RaPbTeO6 [P312], (11-20) surface, 8.3 Å film / PBEsol / ionization potential 6.81 eV
Bi3O4Br [P4/mmm] / r²SCAN / lattice constant a 3.949 Å / lattice constant c 9.349 Å
tetragonal Hg1 Mg1 Se2 [#122], (110) surface, 6.4 Å thick film / SevenNet-0 (machine-learned potential) / surface energy 0.30 J/m²
tetragonal Mo2 Nb1 W5 [#139] / r2SCAN+SOC / density of states within about 0.4 eV of the Fermi level 0.406 states/eV per atom
monoclinic C1 Fe2 Si2 Y2 [#12], tin substitutional on silicon, 1 in every 8 substituted / r²SCAN / density of states within about 0.4 eV of the Fermi level 0.454 states/eV per atom
hexagonal Cu4 Si2 Ti3 [#189], (10-10) surface, 5.2 Å thick film / r²SCAN / theoretical band gap 0.00 eV
MnP-type PdSi [Pnma], Mg substituting for Pd, 1 in 16 / MACE-MPA-0 (machine-learned potential) / substitution energy 1.41 eV
tetragonal C1 S3 Sc4 [#139], (100) surface, 5.0 Å thick film / HISS / density of states within about 0.2 eV of the Fermi level 0.351 states/eV per atom